{"formula": "3R-stacked bilayer MoS2 (AbA BcB)", "case": "vertical pressure Pz = 1 GPa, site labels in bottom-up order, uppercase anions", "xc": "HSE06 on r²SCAN+rVV10 geometries", "remark": "not checked against measurements", "EVB(K) − E_(VB−1)(K) [meV]": 71, "ΔV (electrostatic potential averaged over atomic sites, top layer − bottom layer) [mV]": -63.3}